tetragonal Pr2TeSe2 [I-42d] | r2SCAN+rVV10, with faces that a learned potential relaxed and DFT didn't | E_form of a 5 nm particle from MLFF-relaxed slabs not re-relaxed in DFT: -1.843 eV/atom
tetragonal Ru2O5 [P4_2/mnm] | r2SCAN, with faces that a learned potential relaxed and DFT didn't | E_form of a 5 nm particle from MLFF-relaxed slabs not re-relaxed in DFT: -0.850 eV/atom
SrPtO3 [Pbca] | r2SCAN, with faces that a learned potential relaxed and DFT didn't | E_form of a 5 nm particle from MLFF-relaxed slabs not re-relaxed in DFT: -1.588 eV/atom
rhombohedral TaZrC2 [R-3m] | r2SCAN, with faces that a learned potential relaxed and DFT didn't | E_form of a 5 nm particle from MLFF-relaxed slabs not re-relaxed in DFT: -0.668 eV/atom
monoclinic MgSi20As24 [C2/m] | r2SCAN+rVV10, with faces that a learned potential relaxed and DFT didn't | E_form of a 5 nm particle from MLFF-relaxed slabs not re-relaxed in DFT: 0.003 eV/atom
Bf-TiB | r2SCAN, with faces that a learned potential relaxed and DFT didn't | E_form of a 5 nm particle from MLFF-relaxed slabs not re-relaxed in DFT: -0.626 eV/atom
triclinic NiAgO2 [P1] | r2SCAN, with faces that a learned potential relaxed and DFT didn't | E_form of a 5 nm particle from MLFF-relaxed slabs not re-relaxed in DFT: -0.642 eV/atom
monoclinic Mo3Na3Sb2As [P2_1/m] | HSEsol, with faces that a learned potential relaxed and DFT didn't | E_form of a 5 nm particle from MLFF-relaxed slabs not re-relaxed in DFT: -0.182 eV/atom
trigonal Hf7Se12S2 [P-3] | r2SCAN+rVV10, with faces that a learned potential relaxed and DFT didn't | E_form of a 5 nm particle from MLFF-relaxed slabs not re-relaxed in DFT: -1.440 eV/atom
brookite TiO2, face: (0 0 1) | r2SCAN, with faces that a learned potential relaxed and DFT didn't | E_form of a 5 nm particle from MLFF-relaxed slabs not re-relaxed in DFT: -3.222 eV/atom
LaPtGa [Pnma] | r2SCAN+rVV10, with faces that a learned potential relaxed and DFT didn't | E_form of a 5 nm particle from MLFF-relaxed slabs not re-relaxed in DFT: -0.893 eV/atom
orthorhombic MnYNaO4 [Pbcm] | r2SCAN, with faces that a learned potential relaxed and DFT didn't | E_form of a 5 nm particle from MLFF-relaxed slabs not re-relaxed in DFT: -2.563 eV/atom